{"compound": "wurtzite zinc monoxide", "system": "N interstitial, charge +2, spin 1/2, about Cs symmetry, nucleus: O with 1 N at 1.33 Å and 3 Zn at 2.15 to 2.20 Å, 1.33 Å from the atom with the most spin", "method": "DFT-HSE06", "remark": "this charge is never the stable one", "oxygen-17 hyperfine interaction tensor eigenvalue closest to zero [MHz]": 9.60, "¹⁷O principal hyperfine coupling constant (middle by magnitude) [MHz]": 12.4, "principal component of A(¹⁷O) with the largest absolute value [MHz]": -81.2, "core contribution to the ¹⁷O Fermi contact term [MHz]": 23.3}
{"compound": "the gas-phase dissociation Nb(SiH3)F4 → NbF4 + SiH3", "method": "PBE0-D3(BJ)//ωB97X-D3(BJ)", "remark": "not checked against measurements", "energy required to break the bond at T = 0 K [eV]": 1.73}
{"compound": "clean molybdenum (110) versus OH-terminated amorphous SiO2 (4.1 OH/nm²)", "system": "initial uptake of Mo(CO)6 after the inhibitor acetylacetone (enol) (100 Pa; a full layer wherever it stays), precursor at 10 Pa", "method": "transition-state theory on optB88-vdW//r2SCAN+rVV10 (no better than guessing on published processes)", "remark": "r2SCAN+rVV10 missed its lab check on sticking probabilities; first steps on ideal surfaces, not a film's selectivity; one patch of a glass that a learned potential made; the limits are for a further step that takes 1 s or no time; the slab has a lower form; this approach missed its lab check on selectivity; uptake on Mo(110) is rough", "log10 uptake-rate ratio, Mo(110) over SiO2, at 150 °C (lower bound)": -16.6, "log10 uptake-rate ratio, Mo(110) over SiO2, at 250 °C (lower bound)": -15.5, "log10 uptake-rate ratio, Mo(110) over SiO2, at 350 °C (lower bound)": -13.5, "upper limit of the log10 uptake-rate ratio Mo(110)/SiO2 at 150 °C": -9.0, "upper limit of the log10 uptake-rate ratio Mo(110)/SiO2 at 250 °C": -7.9, "upper limit of the log10 uptake-rate ratio Mo(110)/SiO2 at 350 °C": -7.1}
{"compound": "zinc-blende Ge0.5Si0.5", "space_group": "F-43m", "system": "Be on the Ge site, ordered model, charge -2, no free-carrier scattering, 1e20 defects/cm³", "method": "r2SCAN + T-matrix and Boltzmann transport", "remark": "this method missed its lab check on dopants that give free carriers; the real, disordered material conducts heat much less well", "average rate of phonon scattering by defects at 0.5 THz [ns⁻¹]": 0.010, "average rate of phonon scattering by defects at 1 THz [ns⁻¹]": 0.16, "average rate of phonon scattering by defects at 1.5 THz [ns⁻¹]": 0.77, "average rate of phonon scattering by defects at 2 THz [ns⁻¹]": 2.5, "average rate of phonon scattering by defects at 3 THz [ns⁻¹]": 17, "average rate of phonon scattering by defects at 4 THz [ns⁻¹]": 58}
{"compound": "an isolated pair of neutral P and Mn atoms", "system": "lowest electronic state found, spin-unrestricted", "method": "scalar-relativistic r2SCAN", "net number of unpaired electrons at 0.2 Å": 2, "net number of unpaired electrons at 0.25 Å": 0.00, "net number of unpaired electrons at 0.3 Å": 0.00, "net number of unpaired electrons at 0.35 Å": 0.00, "net number of unpaired electrons at 0.4 Å": 0.00, "net number of unpaired electrons at 0.45 Å": 2}
{"compound": "gas-phase reaction [La(NEt2)3]2 → 2 La(NEt2)3", "method": "ωB97M-V//PBE0-D3(BJ)", "remark": "not checked against measurements", "dissociation enthalpy ΔH at 298 K [kJ mol⁻¹]": 213.0, "Gibbs energy change on reaction at 298 K and 1 bar [kJ mol⁻¹]": 146, "Gibbs energy change on reaction at 500 K and 1 bar [kJ mol⁻¹]": 99, "Gibbs energy change on reaction at 700 K and 1 bar [kJ mol⁻¹]": 53}
{"compound": "RuAl", "space_group": "Pm-3m", "system": "step along [010] on the Al-ended (100) surface, unreconstructed, one layer high, from the vicinal (201) surface with terraces 6.0 Å wide, second lowest-energy edge termination in PBEsol at midway chemical potentials, whose least coordinated atom is Al with 8 neighbours, with 0.5 fewer Al atoms per period than the crystal and its terraces would have, for the Al atom with 8 neighbours within 3.09 Å", "method": "DFT-PBEsol", "atomic shift from the bulk-truncated position perpendicular to the vicinal plane (positive toward the vacuum) [angstrom]": -0.16, "mean signed deviation of bond lengths from their bulk values [%]": -2.4}
{"compound": "gaseous WF2Cl⁺", "system": "triplet, cation of: chlorodifluorotungsten", "method": "ωB97X-D3(BJ)", "remark": "a ground state's spin is unsure", "harmonic vibrational frequency of mode 1 of 6 (ascending order) [cm^-1]": 97, "harmonic vibrational frequency of mode 2 of 6 (ascending order) [cm^-1]": 124, "harmonic vibrational frequency of mode 3 of 6 (ascending order) [cm^-1]": 185, "harmonic vibrational frequency of mode 4 of 6 (ascending order) [cm^-1]": 492, "harmonic vibrational frequency of mode 5 of 6 (ascending order) [cm^-1]": 777, "harmonic vibrational frequency of mode 6 of 6 (ascending order) [cm^-1]": 798}
{"compound": "interstitial O near the interface of amorphous Al2O3 on amorphous InGaZn4O7", "system": "7.0 Å into the amorphous InGaZn4O7 from interface 2, bonded to 1 In + 3 Zn at charge +2, bonded to 1 Ga + 2 In + 1 Zn at charge -2", "method": "DFT-HSE06", "remark": "one site in one model; the defect moves or rebonds away from this site", "net spin magnetic moment in charge state +1 [μB]": 1, "closest-neighbor bond length of the O atom, to Zn, charge state +1 [angstrom]": 1.943, "IAO charge on the oxygen atom (q = +1) [e]": -1.24, "largest local magnetic moment by Hirshfeld analysis, on O, charge state +1 [μB]": 0.45}
{"compound": "gas-phase reaction Al(N(CH3)2)2(hfac) → AlH(N(CH3)2)(hfac) + CH3NCH2", "system": "hfac: hexafluoroacetylacetonate", "method": "RPBE//PBE0-D3(BJ)", "remark": "the same calculation in ωB97M-V missed its lab check on main-group barriers", "ΔH‡ at 298 K for one step [kJ mol⁻¹]": 209.6}
{"compound": "single gas-phase pair of neutral Ne and Fe atoms", "system": "lowest electronic state found, relative to the separate atoms", "method": "scalar-relativistic Hartree-Fock", "remark": "not checked against measurements", "interaction energy ΔE_int at 0.45 Å [eV]": 721.5, "interaction energy ΔE_int at 0.5 Å [eV]": 516.5, "interaction energy ΔE_int at 0.6 Å [eV]": 285.9, "interaction energy ΔE_int at 0.7 Å [eV]": 174.3, "interaction energy ΔE_int at 0.8 Å [eV]": 113.0, "interaction energy ΔE_int at 0.9 Å [eV]": 74.42}
{"compound": "LaPt", "space_group": "Cmcm", "system": "r2SCAN structure, axes a < c < b", "method": "r2SCAN + Boltzmann transport with a constant mean free path", "remark": "this method missed its lab check", "weak-field ordinary Hall coefficient at 295 K with the magnetic field along the a axis [×10⁻¹⁰ m³/C]": -1.94, "ordinary RH at 295 K (H ∥ b, low-field limit, negative if electron-like) [×10⁻¹⁰ m³/C]": -0.475, "ordinary part of the weak-field Hall coefficient at 295 K for H//c (RH < 0 if electron-like) [×10⁻¹⁰ m³/C]": -0.659, "ordinary RH at 295 K (low-field limit, directional average, negative if electron-like) [×10⁻¹⁰ m³/C]": -1.02}
{"compound": "a-InGaZnO (In:Ga:Zn = 2:1:1)", "system": "In atom (bonded to 6 O; 3.02 Å from the defect) at interstitial H (charge -1; as H on metal; nearest metals Ga at 1.9 Å, In at 2.0 Å, Zn at 2.5 Å, In at 3.0 Å and In at 3.1 Å)", "method": "LAK on r2SCAN geometries", "remark": "such values missed their lab check, which had only other elements; a learned potential made the glass; usually not the lowest form at this charge", "indium-115 quadrupolar coupling C_Q [MHz]": -234}
{"compound": "initially bare rutile SnO2(110), after adsorbing 3.1 HCl per nm²", "system": "1.29 nm² cell", "method": "r2SCAN+rVV10", "remark": "from a provisional projection; sensitive to the slab's thickness", "mean ICOHP for Cl-Sn pairs where the added Cl binds to 1 Sn [eV]": -5.03, "mean Cl-Sn bond order (ICOBI) for added Cl bonded to 1 Sn": 0.67}
{"compound": "hydroxylated β-Ga2O3(010) with 5.8 terminal and 5.8 bridging OH/nm²", "system": "reaction O-H* + (O)2GaEt* → (O)3Ga* + C2H6 (later ligand exchange; following O-H* + GaEt3 → O-GaEt2* + C2H6 and then O-H* + O-GaEt2* → (O)2GaEt* + C2H6; the grafted Ga is bonded to two O and two OH of the surface), 1.37 nm² cell", "method": "r2SCAN+rVV10", "remark": "this method missed its lab check on barriers", "activation energy Ea [eV]": 1.53, "activation energy of the reverse reaction starting from the adsorbed products [eV]": 1.29}
{"compound": "C", "space_group": "Fd-3m", "system": "Mn migration by the interstitial mechanism, path: the lowest for long-range travel, charge 0", "method": "DFT-HSE06", "remark": "a change of spin could lower the barrier", "migration barrier Em [eV]": 1.37}